Crystal; Space group; System; Functional; Remark; Result
otherwise clean Ge(001)-2×1; -; "reaction SiH2Cl* → SiHCl* + H* (decomposition of an adsorbed fragment; the group's H moves to a surface Ge atom that is three or more bonds from its site, and its Si atom bonds to a surface Ge atom that is two bonds from its site) at the two atoms of one dimer (Ge-SiH2Cl and Ge-Cl), 2.56 nm² cell"; HSE06-D3(BJ)//r2SCAN+rVV10; "not checked against measurements; a state with two lone dangling bonds may have a lower, spin-polarized form; other bonds change too; the reference surface relaxed to a lower form"; energy of reaction 0.50 eV
periodic (111) heterostructure of alternating B1-phase MgO and ZnO layers; -; 2 and 1 cation planes in turn, stress-free, space group P-3m1, pseudocubic axes a ≤ b ≤ c; DFT-LDA; not checked against measurements; "cell length a 4.180 angstrom; unit-cell dimension b 4.180 angstrom; length of lattice vector c 4.180 angstrom; cell volume per formula unit 18.26 Å³; maximum angular distortion of the unit cell from 90° 0.2 deg"
GaAl3P4; P-43m; substitutional Sb impurity at the Ga site, an ordered alloy; DD-RSH-CAM; -; emission FWHM at 300 K for hole capture in charge state +1 0.28 eV
process SiHF3 + S(O)2(OH)(OOH) → H2SO4 + SiF3(OH) in the aqueous phase; -; undissociated molecules at 1 mol/L in pure water, no explicit solvent; r2SCAN-D4/SMD//B3LYP-D4; checked against only a few measurements; free-energy change ΔG from reactants to products at 25 °C -456.9 kJ/mol
bare α-quartz SiO2(0001) surface, its dangling bonds closed by Si–O–Si bridges, with HF added (4.9 per nm²); -; recoil ejection of SiF2 from the surface, kick along the outward normal to the group SiF2 as a whole, which has 2 Si-O bonds to the surface and whose Si lies 1.34 Å below the highest atom, 1.44 nm² cell at 0 K, one trajectory after a recoil of 17.77 eV, the departing fragment being the kicked atoms with any ligands that hung on them, less any that have broken away; r2SCAN molecular dynamics; may be off, as the trajectory didn't conserve energy well; "rise of the departing fragment at a time of 214.95 fs 3.51 angstrom; rise of the departing fragment at a time of 267.45 fs 4.00 angstrom; rise of the departing fragment at a time of 325.45 fs 4.51 angstrom"
amorphous In-Ga oxide (In:Ga = 1:2); -; "O atom (neighbours Ga at 1.75 Å (which has 3 O), In at 2.15 Å (5 O), In at 2.26 Å (7 O); 2.79 Å from the defect) at an O vacancy (charge +2; the missing O was bonded to 2 Ga; nearest metals Ga at 2.2 Å, Ga at 2.7 Å, Ga at 2.9 Å, In at 3.4 Å and In at 3.5 Å)"; r2SCAN with a full core hole; "such values missed their lab check; a learned potential made the glass"; "E_onset(with defect) − E_onset(without defect) for the same atom's O K-edge absorption -0.92 eV; O K-edge absorption centroid shift relative to the same atom without the defect -0.21 eV"
pristine copper (111) substrate; -; "surface Cu atom (bonded to 9 Cu, and to N of the adsorbate; 0.3 Å above the adsorbate-free surface's top heavy atom; one of 2 alike) beside intact adsorbed Zr(NEtMe)4, coverage 0.67 per nm²"; PBEsol ΔSCF on r2SCAN+rVV10 geometries; its lab check passed, but had no case like this; "Cu 2p3/2 binding energy (referenced to the Fermi level, calibrated to one measured line) 932.56 eV; Cu 2p3/2 binding energy shift relative to the substrate peak -0.25 eV"
wurtzite GaN with Zn on 12.5% of the cation sites and W on 4.17% of the cation sites; -; stress-free, one quasi-random Ga40Zn6W2N48 cell, lowest unconstrained path found for polarization reversal in 48 formula units; r2SCAN+rVV10; -; "saddle-point volume per cation site 23.56 Å³; transition-state c/a ratio 1.639; calculated band-gap energy (at the transition state) 1.36 eV"